Simulation summary

* Ho2Ni3Ir (R-3m): r2SCAN heat of formation -0.61 eV per atom
* Li₂Nb₃O₁₀Sr₂ (I4/mmm, tetragonal): r2SCAN modulus of elasticity in shear 75 GPa, E-modulus 187 GPa
* Ge₇Mn₂Th₃ (Cmmm, orthorhombic): r2SCAN heat of formation -0.52 eV per atom
* BBi₁₅O₂₄ (P1, triclinic): r2SCANh heat of formation -1.31 eV per atom